First-principles data

| Compound | System | Method | Remark | Result |
|---|---|---|---|---|
| OH-terminated m-HfO2(-111) (terminal OH: 2.3 nm⁻², bridging OH: 2.3 nm⁻²) | N atom (bonded to 2 C and Sn, and to Hf of the surface; one of 2 alike) of intact adsorbed Sn(NMe2)4, coverage 0.76 × 10¹⁴ cm⁻² | r²SCAN+rVV10 | at best metastable, as a reacted form is lower | shortest bond length N-C 1.47 Å; longest bond length N-C 1.48 Å; bond length N-Sn 2.15 Å; bond length N-Hf (to the surface) 2.48 Å; height above the adsorbate-free surface's top heavy atom 0.7 Å |
| pristine (010) facet of β-phase Ga2O3 | N atom (in C6H18HfN3; bonded to 2 C and Hf) of the adsorbed product of the step Hf(NMe2)4 → Hf(NMe2)3* + NMe2*, coverage 0.73 × 10¹⁴ cm⁻² | r²SCAN+rVV10 | the surface is metastable, as it has a lower form; the product may have lower forms | shortest bond length N-C 1.44 Å; longest bond length N-C 1.45 Å; bond length N-Hf 2.05 Å; height above the adsorbate-free surface's top heavy atom 3.7 Å |